DFT results

At the r²SCAN level, a freestanding 2.99 nm thick membrane with (0001) surface orientation, made of Ru (P6<sub>3</sub>/mmc) (14 atomic layers, with 7.9 F atoms/nm² adsorbed in an ordered layer on the top face) (remark: not checked against measurements) shows an adsorption energy per F atom relative to ½ F<sub>2</sub> (negative = bound, no ZPE) of -3.17 eV.
According to r²SCAN, a free-standing 3.11 nm thick (111) film of Ir (Fm-3m) (14 atomic layers, with 7.8 F atoms/nm² adsorbed in an ordered layer on the top face) (remark: not checked against measurements) has an adsorption energy per F atom relative to ½ F<sub>2</sub> (negative = bound, no ZPE) of -2.47 eV.